Simulation summary

With rev-vdW-DF2, we obtain for a Ga_{Ge} center in Cu2CdGeSe2Te2 [C2, monoclinic] (1 of 4 replaced) (remark: doubtful: it includes the strain energy of another functional's geometry) a substitution energy E_sub of -0.68 eV.